Calculated properties

Q: What does PBEsol give for a $\mathrm{Pb_{Nb}}$ center in rhombohedral KNbO$_3$ (1 in every 7 substituted)?
A: The net spin magnetisation per cell is 0.990 μB and the largest single-site spin moment (m$_{max}$) is 0.072 μB.

Q: What does EV93 give for a neutral Li vacancy in Li4NpO5 [I4/m] (30-atom cell)?
A: The net spin magnetisation per cell is 1.998 μB and the largest single-site spin moment (m$_{max}$) is 0.920 μB.

Q: What does PBEsol give for Cu substituting for Rh in RhPd7 [Fm-3m] (1 in 4) (remark: doubtful)?
A: The net spin magnetisation per cell is 3.837 μB and the largest single-site spin moment (m$_{max}$) is 0.317 μB.

Task: estimate the r2SCAN+D3(BJ)-ATM result for a $\mathrm{Cu_{Ti}}$ center in ilmenite MgTiO$_3$ (1 in every 14 substituted).
Answer: net spin magnetisation per cell 1 μB and largest single-site spin moment (m$_{max}$) 0.556 μB

Task: estimate the r2SCAN result for In substituting for Pt in Ba4PtO6 [R-3c] (1 in 4) (remark: doubtful).
Answer: net spin magnetisation per cell 0.926 μB

Q: What does vdW-DF-cx give for Nb substituting for Mo in MoOCl4 [I4] (1 in 4)?
A: The net spin magnetisation per cell is 0.970 μB and the largest single-site spin moment (m$_{max}$) is 0.131 μB.

Task: estimate the r2SCAN+D3(BJ)-ATM result for Sb substituting for S (next to 1 As and 3 Bi) in Bi3AsS6 [Cmc21] (1 in 24).
Answer: net spin magnetisation per cell 1 μB and largest single-site spin moment (m$_{max}$) 0.307 μB

Task: estimate the r2SCAN result for a $\mathrm{S_{As}}$ center (next to 2 B) in In$_2$GaBAs$_4$ [Pmm2] (1 in every 16 substituted).
Answer: net spin magnetisation per cell 0.926 μB and largest single-site spin moment (m$_{max}$) 0.316 μB

Task: estimate the r2SCAN result for a $\mathrm{Mg_{Ta}}$ center in Ba$_2$LaTaO$_6$ [R$\bar{3}$] (1 in every 4 substituted).
Answer: net spin magnetisation per cell 3 μB and largest single-site spin moment (m$_{max}$) 0.426 μB

Task: estimate the r2SCAN result for a $\mathrm{Ni_{Cd}}$ center in stannite-type Cu$_2$CdGeTe$_4$ (1 in every 4 substituted) (remark: doubtful: the moment doesn't fit the electron count, so bands are partly filled on this k-mesh).
Answer: net spin magnetisation per cell 1.185 μB and largest single-site spin moment (m$_{max}$) 0.822 μB

Task: estimate the WC result for In substituting for Mg (site 2 of 2) in Mg2ZnS3 [Cc] (1 in 12) (remark: doubtful: the moment doesn't fit the electron count, so bands are partly filled on this k-mesh).
Answer: net spin magnetisation per cell 0.885 μB and largest single-site spin moment (m$_{max}$) 0.163 μB

Q: What does LDA+U give for a $\mathrm{H_{i}}$[0] center in CaMnOS [Cmc2$_1$] (32 atoms per supercell) (remark: not the ground state)?
A: The net spin magnetisation per cell is 39 μB and the largest single-site spin moment (m$_{max}$) is 4.540 μB.

Q: What does r2SCAN give for a $\mathrm{N_{O}}$ center (5-fold site) in Ca$_6$TiO$_8$ [Fm$\bar{3}$m] (x_N = 12.5%)?
A: The net spin magnetisation per cell is 1 μB.

Q: What does r2SCAN give for a $\mathrm{Re_{Mg}}$ center in chalcopyrite MgSiP$_2$ (1 in every 16 substituted)?
A: The net spin magnetisation per cell is 1 μB and the largest single-site spin moment (m$_{max}$) is 0.370 μB.

Q: What does LDA give for Pb substituting for Ag (8-fold site) in Rb2Ag4S3 [C2/m] (12.5% Pb) (remark: doubtful)?
A: The net spin magnetisation per cell is 0.000 μB and the largest single-site spin moment (m$_{max}$) is 0.000 μB.

Q: What does r2SCAN give for a $\mathrm{V_{Ti}}$[0] center in TiSi$_4$C$_5$ [Imm2] (50 atoms per supercell)?
A: The net spin magnetisation per cell is 2 μB.

Task: estimate the PBEsol result for a $\mathrm{V_{F}}$[0] center (site 2 of 3) in Ruddlesden-Popper K$_3$Ni$_2$F$_7$ (24 atoms per supercell) (remark: not the ground state).
Answer: net spin magnetisation per cell 7 μB and largest single-site spin moment (m$_{max}$) 1.628 μB

Q: What does LDA give for a neutral Ta-on-Al antisite (site 1 of 2) in Al2TaNbO8 [C2] (24-atom cell) (remark: doubtful: the moment doesn't fit the electron count, so bands are partly filled on this k-mesh)?
A: The net spin magnetisation per cell is 0.642 μB and the largest single-site spin moment (m$_{max}$) is 0.487 μB.

Task: estimate the HSE06 result for a $\mathrm{O_{F}}$ center in Tl$_2$GeF$_6$ [Fm$\bar{3}$m] (1 in every 24 substituted).
Answer: net spin magnetisation per cell 1 μB and largest single-site spin moment (m$_{max}$) 0.640 μB

Q: What does PBEsol give for Sb substituting for Mg in wurtzite MgSe [P63mc] (1 in 24)?
A: The net spin magnetisation per cell is 1 μB and the largest single-site spin moment (m$_{max}$) is 0.355 μB.

Q: What does r2SCAN give for a $\mathrm{C_{O}}$ center (site 3 of 4) in CaAl$_2$O$_4$ [P2$_1$/m] (x_C = 6.25%)?
A: The net spin magnetisation per cell is 2 μB and the largest single-site spin moment (m$_{max}$) is 1.090 μB.

Q: What does r2SCAN+rVV10 give for a $\mathrm{Nb_{Ru}}$ center in Sr$_3$CoRuO$_6$ [R$\bar{3}$c] (1 in every 4 substituted)?
A: The net spin magnetisation per cell is 17 μB and the largest single-site spin moment (m$_{max}$) is 2.595 μB.

Q: What does r2SCAN give for a $\mathrm{Cu_{i}}$[0] center in MnS$_2$O$_6$F$_2$ [P$\bar{3}$] (33 atoms per supercell)?
A: The net spin magnetisation per cell is 16 μB and the largest single-site spin moment (m$_{max}$) is 4.465 μB.

Q: What does PBEsol+SOC give for a $\mathrm{Nb_{Sb}}$ center in SnSb$_2$Te$_4$ [R$\bar{3}$m] (1 in every 8 substituted) (remark: doubtful: the moment doesn't fit the electron count, so bands are partly filled on this k-mesh)?
A: The net spin magnetisation per cell is 1.897 μB, the largest single-site spin moment (m$_{max}$) is 1.190 μB and the largest single-atom μ$_{orb}$ (magnitude) is 0.090 μB.